{"formula": "amorphous Si₀.₈Sr₀.₂O₁.₃₈N₀.₂₈", "xc": "r²SCAN", "remark": "a learned potential made the glass", "formation energy per atom [eV per atom]": -2.645}
{"formula": "a-Ge–Si–Sb–Se (21 at.% Ge, 8 at.% Si, 24 at.% Sb and 47 at.% Se)", "xc": "r2SCAN+D3", "remark": "a learned potential made the glass", "formation energy per atom [eV per atom]": -0.142}
{"formula": "a-La0.46Si0.3Al0.24Ox", "xc": "r²SCAN", "remark": "a learned potential made the glass", "formation energy per atom [eV per atom]": -3.368}
{"formula": "amorphous silicon yttrium oxynitride (Si0.65Y0.35O0.97N0.57)", "xc": "r²SCAN", "remark": "a learned potential made the glass", "formation energy per atom [eV per atom]": -2.475}